Computed values

Formula & Symmetry & Method & Splitting of the top two valence bands [eV] \\
\hline
triclinic C30H36B2O4 & P-1 & r2SCAN+rVV10 & 0.08 \\
trigonal PtNa2C2 & P-3m1 & DFT (r2SCAN) & 0.00 \\
monoclinic ScLa2TlO6 & P21/c & DFT (r2SCAN) & 0.00 \\
Au2(Se2O5)(SeO3)2 & C2/c & DFT (r2SCAN) & 0.00 \\
LaZnBiO & P4/nmm & DFT (r2SCAN) & 0.00 \\
CdSnAsP & I212121 & r2SCAN+rVV10 & 0.00 \\
Ba2SeS6 & P-1 & r2SCAN+rVV10 & 0.28 \\
CoP2 & P21/c & DFT (r2SCAN) & 0.45 \\
monoclinic BaBSe3 & P21/c & r2SCAN+rVV10 & 0.00 \\
rhombohedral Nb4SnBa6O18 & R-3m & DFT (r2SCAN) & 0.00 \\
Pr(HCO2)3 & R3m & DFT (r2SCAN) & 0.00 \\
rhombohedral ordered Mg0.5Hg0.5S & R3m & DFT (r2SCAN) & 0.00 \\